r2SCAN meta-GGA run on amorphous Si₃N₄ with one added In atom, averaged over the lowest-energy site in each cell (remark: not checked against measurements; a learned potential made the glass; the guest binds to a flaw of the glass in some cells) finished: (+3/+1) thermodynamic transition level above the valence band edge = 0.43 eV
DD-RSH-CAM run on zinc-blende AlAs in F-43m, Au on Al's site (remark: spin-orbit coupling matters here, and is left out; less sure for a partly filled d or f shell) finished: (+1/0) thermodynamic transition level above the valence band edge = 0.29 eV, donor ionization energy (+1/0) = 1.94 eV, acceptor ionization energy (0/-1) = 0.89 eV, (0/-1) thermodynamic transition level below the conduction band edge = 1.34 eV, (-1/-2) thermodynamic transition level above the valence band edge = 1.43 eV, (-1/-2) thermodynamic transition level below the conduction band edge = 0.81 eV
DD-r2SCAN run on θ-Al2O3 in C2/m, Mg on Al's site, in its lowest form at each charge (remark: not checked against measurements) finished: acceptor ionization energy (0/-1) = 1.72 eV, pressure coefficient of the (0/-1) transition level relative to the valence band maximum = -6 meV/GPa, pressure dependence of the (0/-1) level depth below EC, d(EC − ET)/dP = 52 meV/GPa; vs measured: Al2O3 (sapphire, R-3c): defect level above the valence band 0.7 eV (single crystal, for Mg, 220 to 300 K, acceptor, thermal energy to free trapped hole, compensated crystals after UV excitation, thermal recombination kinetics)
r2SCAN with HSE06 band edges run on B-Ta2O5 in C2/c, Nb on Ta's site (remark: less sure for a partly filled d or f shell; the host's gap is unsure) finished: acceptor ionization energy (0/-1) = 4.29 eV, (0/-1) thermodynamic transition level below the conduction band edge = 0.45 eV
G0W0@r2SCAN + r2SCAN relaxation energies run on C-type Y₂O₃, point defect La_Y, Wyckoff 8a site, 6-fold coordinated by O, mean neighbour distance 2.28 Å (remark: less sure for a partly filled d or f shell; the carriers may be the host's own; a charge may not be stable; the host's gap may be too narrow; not converged with the cell's size; not checked against measurements) finished: acceptor ionization energy (0/-1) = 5.77 eV
DD-RSH-CAM run on tetragonal ZrO₂, point defect Feᵢ (remark: a lower state may be missing; less sure for a partly filled d or f shell; this method missed its lab check) finished: (+5/+3) thermodynamic transition level above the valence band edge = 2.43 eV, (+5/+3) thermodynamic transition level below the conduction band edge = 4.24 eV, (+3/+2) thermodynamic transition level above the valence band edge = 3.50 eV, (+3/+2) thermodynamic transition level below the conduction band edge = 3.17 eV, (+2/+1) thermodynamic transition level above the valence band edge = 4.78 eV, (+2/+1) thermodynamic transition level below the conduction band edge = 1.89 eV
r2SCAN with HSE06 band edges run on A-type La₂O₃, point defect Ce_La (remark: less sure for a partly filled d or f shell; r2SCAN misplaces the host's 4f levels; the host's gap may be too narrow; not checked against measurements) finished: (+1/0) thermodynamic transition level above the valence band edge = 3.10 eV, donor ionization energy (+1/0) = 2.18 eV
HISS run on wurtzite GaN in P63mc, interstitial W, net spin 2 μB at charge +2 and 1 μB at charge +1, in a metastable form at charge +2 (remark: this method missed its lab check) finished: (+2/+1) thermodynamic transition level above the valence band edge = 2.64 eV, (+2/+1) thermodynamic transition level below the conduction band edge = 1.42 eV
r2SCAN+rVV10 + SOC run on Ni on W's site in free-standing monolayer 2H-WSe2 (remark: such values missed their lab check) finished: (+1/0) thermodynamic transition level above the valence band edge = -0.13 eV, donor ionization energy (+1/0) = 1.55 eV, (+1/0) transition level referenced to vacuum = -5.22 eV, acceptor ionization energy (0/-1) = 0.88 eV, (0/-1) thermodynamic transition level below the conduction band edge = 0.53 eV, (0/-1) transition level referenced to vacuum = -4.21 eV
r2SCAN+rVV10 + SOC run on a vacancy of Se beside a vacancy of Se in the same plane in free-standing monolayer 1T-SnSe2 (remark: depends on the cell's size; such values missed their lab check) finished: (+1/0) thermodynamic transition level above the valence band edge = 0.72 eV, donor ionization energy (+1/0) = 0.36 eV, (+1/0) transition level referenced to vacuum = -5.58 eV
DD-r2SCAN run on CuAu-I ordered In₀.₅Ga₀.₅As, Si_In-Hᵢ pair, ordered alloy, lowest-energy configuration for each charge state (remark: the pair may not be bound; not checked against measurements) finished: (+2/0) thermodynamic transition level above the valence band edge = 0.29 eV, pressure coefficient of the (+2/0) transition level relative to the valence band maximum = -47 meV/GPa, pressure dependence of the (+2/0) level depth below EC, d(EC − ET)/dP = 146 meV/GPa
r2SCAN with HSE06 band edges run on MgO, point defect As_Mg (remark: an unsure finite-size correction; the host's gap may be too narrow) finished: (+3/+1) thermodynamic transition level above the valence band edge = 2.44 eV, (+3/+1) thermodynamic transition level below the conduction band edge = 4.10 eV, (-2/-3) thermodynamic transition level above the valence band edge = 6.24 eV, (-2/-3) thermodynamic transition level below the conduction band edge = 0.30 eV
rev-vdW-DF2 run on Sb_S defect in a free-standing 2H-WS₂ monolayer (remark: such values missed their lab check) finished: (+1/0) thermodynamic transition level above the valence band edge = -0.23 eV, donor ionization energy (+1/0) = 2.10 eV, (+1/0) transition level referenced to vacuum = -6.16 eV, acceptor ionization energy (0/-1) = 0.70 eV, (0/-1) thermodynamic transition level below the conduction band edge = 1.16 eV, (0/-1) transition level referenced to vacuum = -5.22 eV
r2SCAN+rVV10 with HSE06 band edges run on wurtzite CdSe in #186, point defect Si_Se (remark: spin-orbit coupling matters here, and is left out; a charge may not be stable; an unsure finite-size correction) finished: (+4/+3) thermodynamic transition level above the valence band edge = 0.21 eV, (+4/+3) thermodynamic transition level below the conduction band edge = 1.38 eV
HSE06 hybrid DFT run on β-Ga₂O₃, point defect Ni_Ga, ground-state structure at each charge state q (remark: not checked against measurements) finished: acceptor ionization energy (0/-1) = 1.76 eV, pressure coefficient of the (0/-1) transition level relative to the valence band maximum = 32 meV/GPa, pressure dependence of the (0/-1) level depth below EC, d(EC − ET)/dP = 14 meV/GPa
rev-vdW-DF2 run on Nb_S defect in a free-standing 2H-MoS₂ monolayer (remark: such values missed their lab check) finished: (+1/0) thermodynamic transition level above the valence band edge = 0.78 eV, donor ionization energy (+1/0) = 0.94 eV, (+1/0) transition level referenced to vacuum = -5.38 eV, acceptor ionization energy (0/-1) = 1.88 eV, (0/-1) thermodynamic transition level below the conduction band edge = -0.15 eV, (0/-1) transition level referenced to vacuum = -4.28 eV